Calculated properties

* Dy2O2Te (I4/mmm): r2SCAN ω$_{LO}$,max 559 1/cm
* Sn$_{3}$GeO$_{5}$ (P2$_{1}$, No. 4): r2SCAN ω$_{LO}$,max 760 1/cm
* ordered SrSe$_{0.5}$S$_{0.5}$ (R$\bar{3}$m, No. 166): r²SCAN and r²SCAN+rVV10 ω$_{LO}$,max 269 1/cm
* TlHoTe$_{2}$ (R$\bar{3}$m, No. 166): r²SCAN and r²SCAN+rVV10 ω$_{LO}$,max 161 1/cm
* Y4O(NO3)(OH)9 (P21): r2SCAN ω$_{LO}$,max 3834 1/cm
* palladium diphosphide (C2/c, No. 15): r2SCAN ω$_{LO}$,max 436 1/cm
* sternbergite (AgFe$_{2}$S$_{3}$) (Cmce, No. 64): r²SCAN and HSE06 ω$_{LO}$,max 411 1/cm
* MgCdZn2Te4 (I-42m): r²SCAN and r²SCAN+rVV10 ω$_{LO}$,max 286 1/cm
* Sr2LaCu2GaO7 (Ima2): r²SCAN and HSE06 ω$_{LO}$,max 720 1/cm
* CaCl2-type platinum dioxide: r2SCAN ω$_{LO}$,max 731 1/cm
* tin monoxide (Pca2$_{1}$, No. 29): r²SCAN and r²SCAN+rVV10 ω$_{LO}$,max 607 1/cm
* In$_{3}$SeF$_{7}$ (P3m1, No. 156): r²SCAN and r²SCAN+rVV10 ω$_{LO}$,max 519 1/cm